Calculated properties

| compound | space group | system | method | ionization energy [eV] |
|---|---|---|---|---|
| monoclinic Sn₃S₄Se₂ | C2/m | isolated sheet, 1 ML | DFT-LDA | 6.33 |
| RbKMgH4 | I4mm | (100) surface, 8.1 Å film | DFT-LDA | 3.35 |